Simulation summary

[r2SCAN meta-GGA] (11-20) CuIrS2 surface (R-3m, no. 166), 14.3 Å slab: conduction band minimum below the vacuum level = 4.9 eV
[DFT (PBEsol)] EuMg2SiGe (Cmcm, no. 63): formation enthalpy = -0.5 eV/atom
[HISS] TaCuGaAl (Pmmm, no. 47), neutral vacancy on the Ta sublattice, periodic cell with 32 atoms: D(E) averaged from about 0.4 eV below to about 0.4 eV above E_F = 0.193 states/eV per atom
[r²SCAN+SOC] Rh3Al (P4/mbm, no. 127), neutral vacancy on the Rh sublattice (13-fold site), periodic cell with 32 atoms: D(E) averaged from about 0.4 eV below to about 0.4 eV above E_F = 0.848 states/eV per atom
[r²SCAN+D3(BJ)] AcBr2I (Cmcm, no. 63): unit-cell edge length a = 4.769 angstrom, lattice parameter b = 12.13 angstrom, lattice constant c = 9.425 angstrom
[DFT-LDA] Heusler LiNi2Ge (Fm-3m, no. 225): D(E) averaged from about 0.4 eV below to about 0.4 eV above E_F = 0.586 states/eV per atom
[PBEsol+DMFT] A15 Nb3Si: maximum long-time d-shell magnetic moment in the paramagnetic phase = 0.154 Bohr magnetons, largest instantaneous d-shell magnetic moment = 1.727 Bohr magnetons
[r2SCAN meta-GGA] CaY2Te3 (P-3m1, no. 164), neutral Te antisite on the Ca site, periodic cell with 24 atoms: mean outward displacement of first-shell atoms from the defect site = 0.240 angstrom, largest host-atom relaxation distance = 0.569 angstrom